Within rVV10, B₃GaN₂P₂ (Pmm2) is found to have an enthalpy of formation of -0.10 eV/atom.

Within LDA, PbZnTe2 (P-4m2) is found to have an enthalpy of formation of -0.17 eV/atom.

Within PBEsol, Ir4CoAl3 (P3m1) is found to have an enthalpy of formation of -0.39 eV/atom.

CuFeO₁₂V₄ (C2) was studied in PBE+U, where its enthalpy of formation equals -2.09 eV/atom.

Within PBE, GePd₃PtSi₃ (Pm) is found to have an enthalpy of formation of -0.54 eV/atom.

C₂HfN₂Nb₃ (P6̄m2) was studied in LDA (remark: doubtful: it includes the strain energy of another functional's geometry), where its enthalpy of formation equals -1.21 eV/atom.

BiCuS₃Sr (Cmcm) was studied in PBE (remark: doubtful: it includes the strain energy of another functional's geometry), where its enthalpy of formation equals -0.89 eV/atom.

WAs2 (I4/mmm) was studied in LDA, where its enthalpy of formation equals 0.18 eV/atom.